Formula & Space group & Functional & Drude plasma energy ħΩ_p [eV] & Square root of the mean-square Fermi velocity [×10⁵ m/s] & ρλ [×10⁻¹⁶ Ω m²] & ω$_p$,min [eV] & Maximum plasma frequency [eV] & Product of resistivity and electron mean free path along the most favourable axis [×10⁻¹⁶ Ω m²] \\
\hline
Al$_3$IrZr$_2$ & P6$_3$/mmc & r2SCAN & 3.00 & 3.45 & 21.5 & 2.10 & 4.27 & 12.0 \\
Ag$_3$Sc$_2$Y & P4/mmm & r2SCAN & 4.73 & 5.23 & 12.2 & 4.02 & 5.05 & 10.5 \\